Q: What does r2SCAN with independent particles and G0W0's gap, at long wavelengths give for Ni7O8 (Fm-3m) (gap: G0W0, wavelength: 589, thickness: 500)?
A: The zero-frequency IPA refractive index n(0) is 2.61 and the static birefringence Δn (IPA) is 0.002.